Within DFT-PBEsol, rhombohedral Pb6SnSTe6 (R3m) (remark: doubtful) is found to have a mean electron effective mass of 0.12 m_e.

triclinic C6H16B2Cl4N2 (P-1) was studied in HSE06+D3, where its volume equals 10 Å³/atom.

AgCu2I4 (P-42m) (+2% biaxial strain in the (110) plane) was studied in optB86b-vdW, where its calculated band gap equals 0.0 eV.

Within DFT-HSE06, tetragonal Y4Au3Sb (I4/mmm) (in the unit cell of Ca4Au3Sb) is found to have a density of states within about 0.2 eV of the Fermi level of 0.508 states/eV per atom.

Within DFT-PBEsol, cubic TiTaNbCo (F-43m) (in the unit cell of TiTaMoCo) is found to have an elastic constant C44 of 67.48 GPa, a largest spin moment on one atom of 0.000 μB, a Poisson's ratio (Hill average) of 0.330, a longitudinal speed of sound in a polycrystal of 5.438 km/s, a transverse speed of sound in a polycrystal of 2.739 km/s and an elastic Debye temperature of 375.1 K.

monoclinic BaYBS4 (C2/m) was studied in DFT-HSE06, where its calculated smallest direct gap equals 2.548 eV.

Within MACE-MPA-0 (machine-learned potential), hexagonal Hf5Al4 (P63/mcm) is found to have a shear modulus (Hill average) of 61.20 GPa, a Young's modulus (Hill average) of 155.8 GPa, an elastic constant C11 of 200.1 GPa, an elastic constant C12 of 79.24 GPa, an elastic constant C13 of 59.55 GPa and an elastic constant C33 of 230.2 GPa.

Within DFT-r2SCAN, tetragonal NbNi2Al3 (P4/mmm) is found to have a bulk modulus of 169 GPa.

Within optB88-vdW, monoclinic Ge2Si7C3 (Cm) (remark: doubtful: it includes the strain energy of another functional's geometry) is found to have a formation energy of 0.3 eV/atom.

Within rev-vdW-DF2, trigonal TiNb3Se8 (P-3m1) is found to have a volume of 22 Å³/atom.

cubic BaTaO3 (Pm-3m) was studied in DFT (LDA), where its density of states within about 0.4 eV of the Fermi level equals 0.234 states/eV per atom.

rhombohedral Ni2CoGaO6 (R3) ((0001) biaxial strain, ε = +1%) was studied in DFT-HSE06, where its largest spin moment on one atom equals 1.630 μB.